{"formula": "anatase polymorph of TiO2 doped substitutionally with 1 Ba (for Ti) and interstitially with 2 H per 8 formula units", "case": "lowest-energy config. found, stress = 0, SG Cm", "xc": "r²SCAN+rVV10", "remark": "not checked against measurements", "share of O in the valence band edge": 0.96, "share of Ti in the conduction band edge": 0.97}
{"formula": "zirconium-alloyed rutile TiO2 containing 1 Zr in place of Ti per 8 formula units", "case": "(001)-oriented film under 0% biaxial strain, space group C2/m", "xc": "r²SCAN+rVV10", "remark": "not checked against measurements", "share of O in the valence band edge": 0.98, "share of Ti in the conduction band edge": 0.95}
{"formula": "rutile TiO2 with 1 Ta for Ti and 1 N for O in 8 formula units", "case": "lowest arrangement found, stress-free, space group Cm", "xc": "r²SCAN+rVV10", "remark": "not checked against measurements", "share of O in the valence band edge": 0.71, "share of N in the valence band edge": 0.19, "share of Ti in the valence band edge": 0.09, "share of Ti in the conduction band edge": 0.92, "share of O in the conduction band edge": 0.06}
{"formula": "TiO2 (anatase, 8 f.u. cell, 1 Sn in place of Ti)", "case": "(101) film, -2% epitaxial strain, Cm phase", "xc": "r²SCAN+rVV10", "remark": "not checked against measurements", "share of O in the valence band edge": 0.97, "share of Ti in the conduction band edge": 0.98}
{"formula": "perovskite SrHfO3 with 1 Al and 1 Nb both substituting for Hf per 8 formula units", "case": "space group P-1, lowest-energy configuration sampled, fully relaxed at zero pressure", "xc": "r²SCAN+rVV10", "remark": "not checked against measurements", "share of O in the valence band edge": 0.96, "share of Nb in the conduction band edge": 0.61, "share of Hf in the conduction band edge": 0.22, "share of O in the conduction band edge": 0.14}
{"formula": "rutile TiO2 with 2 Ti replaced by Gd and 1 oxygen vacancy in a supercell of 12 formula units", "case": "most stable arrangement identified, P1 cell fully relaxed at 0 GPa", "xc": "r²SCAN+rVV10", "remark": "not checked against measurements; the rutile cell is partly reconstructed; the rutile cell can't hold a distortion that may lower it; 4f levels left out", "share of O in the valence band edge": 0.98, "share of Ti in the conduction band edge": 0.89, "share of O in the conduction band edge": 0.09}
{"formula": "rutile polymorph of TiO2", "case": "fully strained epitaxial (101) film on MoO2, P1 phase", "xc": "r²SCAN+rVV10", "remark": "not checked against measurements", "share of O in the valence band edge": 0.94, "share of Ti in the valence band edge": 0.06, "share of Ti in the conduction band edge": 0.95, "share of O in the conduction band edge": 0.05}
{"formula": "rutile TiO2 with 1 Pb for Ti and 1 O vacancy in 12 formula units", "case": "lowest arrangement found, stress-free, space group Pm", "xc": "r²SCAN+rVV10", "remark": "not checked against measurements; the rutile cell is partly reconstructed; the rutile cell can't hold a distortion that may lower it", "share of O in the valence band edge": 0.72, "share of Pb in the valence band edge": 0.21, "share of Ti in the valence band edge": 0.06, "share of Ti in the conduction band edge": 0.95, "share of O in the conduction band edge": 0.05}